Calculated properties

At the ωB97M-V/SMD//B3LYP-D4 level, the aqueous cleavage of the Si-Si bond of SiF3-SiH2PH2 (a cluster model of phosphorus-doped silicon) by OH⁻ (3 further explicit waters, etchant at 1 mol/L, associative path) (remark: this method missed its lab check) shows an effective activation Gibbs energy at 25 °C (maximum rise above the lowest preceding minimum, reactants included) of 68.5 kJ mol⁻¹ and a lg(k/s⁻¹) per bond from Eyring theory at 25 °C and c(etchant) = 1 mol/L of 0.8.
At the DFT (r2SCAN) level, a nitrogen interstitial defect (N<sub>i</sub>) in hexagonal HfB<sub>2</sub> in P6/mmm (ground-state configuration, N adjacent to 2 B) shows a N vibrational energy ħω (lowest of three modes, frozen host lattice) of 28 meV, an intermediate ħω of the three localized N modes in a rigid host lattice of 43 meV and a highest vibrational mode energy ħω of N (host atoms fixed) of 164 meV.
At the ωB97M-V/SMD//B3LYP-D4 with 12 explicit outer waters and a learned potential's vibrations level, the aqueous conversion of [Cd(C6H6O7)(H2O)3] (octahedral, singlet, ligand bound by 1 alcohol OH and 2 carboxyl O, protonated at carboxyl O and coordinated alcohol O) to [Cd(C6H6O7)(H2O)6] (capped octahedral, singlet, ligand bound by 1 carboxyl O, protonated at alcohol O and carboxyl O) (balanced by liquid water; ligand, in any protonation state: citrate) (remark: not checked against measurements; unsure by about 10 kJ/mol) shows a standard-state Gibbs free energy change (25 °C) of 29.0 kJ mol⁻¹.
At the DFT (PBEsol) level, a single W adatom on Cu(111) with 0.25 ML Pt substituted into the top layer (remark: not checked against measurements; the adatom is metastable, as it's lower once it enters or rearranges the surface; the added element's arrangement is assumed) shows a lowest hopping diffusion barrier of 0.131 eV.
At the LAK on r²SCAN geometries level, a Ga atom (neighbours O at 1.88, 1.89 and 1.98 Å; H at 1.55 Å; nearest metal Ga at 3.02 Å; 1.55 Å from the defect) at interstitial H (charge -1; as H on metal; nearest metals Ga at 1.6 Å, Ga at 3.3 Å, Ga at 3.4 Å, Ga at 3.5 Å and Ga at 3.5 Å) in amorphous Ga-Zn oxide (Ga:Zn = 2:1) (remark: such values missed their lab check; a learned potential made the glass; usually not the lowest form at this charge; the sign means little, as η is near 1) shows a ⁷¹Ga quadrupolar coupling constant C_Q of 36.0 MHz and an EFG tensor asymmetry of 0.89.
At the r²SCAN on r²SCAN+rVV10 geometries level, a Cl atom (in ClGa; bonded to Ga, and to Ti of the surface) of reacted GaCl3 (split into ClGa (on Ti) and 2 × Cl (on Ti)) on pristine TiN (100) facet (adsorption density 0.86 nm⁻²) (remark: other products may be lower) shows a ground-state q<sub>Bader</sub>(Cl) of -0.70 e, an atoms-in-molecules (AIM) charge on Cl with the core vacancy present and its charge counted of -0.03 e and a screening electrons gained by the adsorbate with the core hole (Bader count, which overstates charge transfer) of 0.36.
According to ωB97M-V/SMD//B3LYP-D4, the second intermediate in the aqueous cleavage of the Ti-N bond of Ti(OH)3-NHTi(OH)3 (a cluster model of the oxidised surface of a nitride of Ti) by oxalic acid (3 further explicit waters, etchant at 1 mol/L, a path on which the metal first binds the new group; at this point: with the bond whole and a new group other than water on the metal) has a Wiberg bond index of the Ti–N bond to the leaving group of 0.55.
At the DFT (r2SCAN) level, an O atom (bonded to 4 Zn; 2.93 Å from the defect) at an O vacancy (charge +2; the missing O was bonded to 4 Zn; nearest metals Zn at 1.9 Å, Zn at 1.9 Å, Zn at 2.1 Å, Zn at 2.3 Å and Zn at 3.4 Å) in amorphous ternary oxide containing indium and zinc in a mole ratio of 1 to 5 (remark: such values missed their lab check; a learned potential made the glass; includes a lasting rearrangement of the glass) shows a ¹⁷O quadrupolar coupling constant C_Q of 1.46 MHz and an EFG tensor asymmetry of 0.85.
According to r²SCAN+rVV10, polar orthorhombic (Pca21) HfO2 with Sc on 6.25% of the cation sites and Mo on 3.12% of the cation sites (stress-free, one quasi-random Hf29Sc2MoO64 cell, lowest unconstrained path found for polarization reversal in 32 formula units) has an average volume per cation in the transition-state structure of 32.74 Å^3 and a theoretical electronic band gap (at the transition state) of 2.11 eV.
At the DFT (PBEsol) level, the band of the bend of OH bonded to two Zn (mixed with the bend of OH bonded to Ga and In; the lower in wavenumber of 2 such; one mode per cell) at the reacting site after the step O-SiH2(NEt2)* + H2O → O-SiH2(OH)* + HNEt2 (earlier: SiH2(NEt2)2 binds at O-H and loses NEt2 as HNEt2) on amorphous InGaZnO<sub>4</sub> with 6.9 OH/nm² (simulation cell of 1.2 nm²) (remark: such values missed their lab check in r2SCAN+rVV10; one small patch, and a learned potential made the glass; the product may have lower forms) shows a harmonic wavenumber of 729 1/cm.
At the TASK level, an N vacancy near the interface of Si3N4 on the polar faces of Al0.25Ga0.75N (3.9 Å into the Al0.25Ga0.75N from interface 1, the metal face, (0001), of Al0.25Ga0.75N against Si3N4, at a site bonded to 4 Ga) (remark: one site in one model; a metastable level in HSE06; the same calculation in HSE06 missed its lab check) shows an E<sub>t</sub> − E<sub>v</sub> (+3/+2), Al<sub>0.25</sub>Ga<sub>0.75</sub>N of 0.19 eV and an E<sub>t</sub> − E<sub>v</sub> (+2/+1), Al<sub>0.25</sub>Ga<sub>0.75</sub>N of 0.02 eV.
At the r²SCAN+rVV10 level, wurtzite-structure Zn<sub>0.67</sub>Mg<sub>0.33</sub>O with 16.7% of its cation sites occupied by Ca (cell and ions relaxed to zero stress, single Zn<sub>24</sub>Mg<sub>16</sub>Ca<sub>8</sub>O<sub>48</sub> SQS cell) shows a CN_eff(Zn) of 4.0, an average bond length of Zn of 1.980 angstrom, a CN_eff(Mg) of 4.0, an average bond length of Mg of 1.976 angstrom, a CN_eff(Ca) of 4.1 and an average bond length of Ca of 2.205 angstrom.
According to RPBE, the (21-31) twin boundary in hcp Ti (remark: the same calculation in r2SCAN missed its lab check; may depend on the cell's size; the boundary is a wide layer) has a grain boundary energy per unit area of 0.645 J/m².
At the harmonic transition-state theory on optB88-vdW//rev-vdW-DF2 level, the reaction CH<sub>3</sub>NH<sub>2</sub>* → CH<sub>3</sub>* + NH<sub>2</sub>* on Mo/Si-terminated tetragonal MoSi<sub>2</sub>(110) (remark: the same calculation in rev-vdW-DF2 missed its lab check on barriers) shows a log10 k<sub>f</sub>(200 °C) in s⁻¹ of -10.0, a log10 k<sub>f</sub>(300 °C) in s⁻¹ of -5.9, a log10 k<sub>f</sub>(400 °C) in s⁻¹ of -3.0, a common logarithm of the rate constant of the back reaction in s⁻¹ per site, at 300 °C and unit coverages of -7.3 and a common logarithm of the reaction probability per molecule striking the surface from the gas at 300 °C of -11.2.
At the r²SCAN+rVV10 level, N-covered (3.8 per nm²) rearranged C54-TiSi<sub>2</sub>(001), starting from the bare surface (cell area 1.57 nm²) (remark: a rebuilt layer, which a real surface needn't reach) shows a mean Bader charge before modification of surface Si bonded to 1 N of the added atoms of -0.59 e, a mean Bader charge of surface Si bonded to 1 added N, after modification of 0.55 e, a mean length of the intact back bonds to Si, Ti before the modification (surface Si bonded to 1 N of the added atoms) of 2.572 Å and a mean length of the intact back bonds to Si, Ti after the modification (surface Si bonded to 1 N of the added atoms) of 2.595 Å.
According to r²SCAN on HSE06 geometries, a vacancy–sodium defect pair (v<sub>Mg</sub>–Na<sub>Mg</sub>) in MgO (charge -1, spin 1, about C2v symmetry, nucleus: O with 4 Mg at 2.02 to 2.17 Å and 1 Na at 2.25 Å, with the most spin, mean of 2 alike) has a ¹⁷O quadrupole coupling constant of -12.7 MHz and a Voronoi atomic spin population ρ of 0.668 electrons.